MgRh<sub>6</sub>As<sub>4</sub> (P-6m2) was studied in DFT (r2SCAN), where its shortest Rh–As bond length equals 2.40 Å and its shortest Mg–As bond length equals 2.97 Å.
Within r2SCAN+rVV10, In<sub>7</sub>S<sub>10</sub> (R32) is found to have a shortest In–S bond length of 2.40 Å.